diamond cubic Si [Fd-3m], Ge on Si's site next to interstitial Si, charge -1, spin 1/2, about Cs symmetry, nucleus: Si with 4 Si at 2.36 to 2.37 Å, 2.94 Å from the atom with the most spin, mean of 2 alike
functional: HSE06
remark: probably depends on the cell's size; sensitive to the k-mesh; the isotropic part lacks core polarization
²⁹Si HFC A_xx (principal value of smallest magnitude): -91.9 MHz
²⁹Si A-tensor principal component of second-largest magnitude: -92.7 MHz
largest-magnitude principal component of A(²⁹Si): -98.7 MHz

vacancy-compensated Ga-doped ZrO2 (monoclinic, P21/c) with 12.5% Ga on cation sites and 3.12% vacancies on O sites, film constrained in plane to the (001) net of the polar phase, biaxially strained by -2%, own lowest-energy orientation, alloy modeled by one Zr28Ga4O62 SQS
functional: PBEsol
remark: not checked against measurements
computed bandgap (counting any defect levels): 3.65 eV

F–Mg pair (neutral atoms, isolated), zero of energy at infinitely separated atoms, lowest electronic state obtained
functional: scalar-relativistic r2SCAN
remark: not checked against measurements
interatomic potential energy U(r) at r = 0.9 Å: 45.89 eV
interatomic potential energy U(r) at r = 1 Å: 26.15 eV
interatomic potential energy U(r) at r = 1.1 Å: 13.10 eV
interatomic potential energy U(r) at r = 1.2 Å: 5.159 eV
interatomic potential energy U(r) at r = 1.3 Å: 0.455 eV
interatomic potential energy U(r) at r = 1.4 Å: -2.254 eV

2H-tungsten disulfide, Sb_W defect
functional: G0W0@r2SCAN + r2SCAN+rVV10 relaxation energies
remark: a charge may not be stable; not converged with the cell's size; not checked against measurements
(-/2-) thermodynamic transition level above the valence band edge: 1.46 eV

surface reaction Al(N(CH3)2)2(Me-amd)(ads) → Al(N(CH3)2)2(ads) + Me-amd(ads) on Al3Sc(111) with Al/Sc termination, Me-amd: N,N'-dimethylacetamidinate
functional: RPBE//rev-vdW-DF2
remark: this method puts whole depositions too far uphill
energy change of the surface reaction, each species adsorbed on its own: 0.00 eV

H2O2 on the bare surface of amorphous InGaZnO4, coverage 0.86 × 10¹⁴ cm⁻², molecular state
functional: r2SCAN+rVV10
remark: one small patch, and a learned potential made the glass; at best metastable, as a reacted form is lower in r2SCAN+rVV10
shortest bond from adsorbate O to surface Zn: 2.10 Å
closest H···O hydrogen-bonding contact from adsorbate O-H to the acceptor O: 1.65 Å
largest change in O-H bond length on adsorption: 0.038 Å
largest adsorption-induced change in O-O bond length: 0.002 Å

reaction Mo(C6H6)2(g) + Si2Cl6(g) + 3 H2(g) → MoSi2(s) + 2 C6H6(g) + 6 HCl(g)
functional: rev-vdW-DF2
remark: this method missed its lab check, putting depositions too far uphill
electronic energy change of the reaction, ΔE: 1.44 eV
ΔG_rxn (200 °C, each gas at 1 bar): -0.74 eV
ΔG_rxn (300 °C, each gas at 1 bar): -1.19 eV
ΔG_rxn (400 °C, each gas at 1 bar): -1.63 eV

alpha-quartz SiO2 [P3221], Ba on Si's site
functional: r²SCAN
remark: the spin is unsure; this charge state isn't settled
on-site magnetic moment of Ba in the +1 charge state, integrated over the PAW sphere: 0.00 μB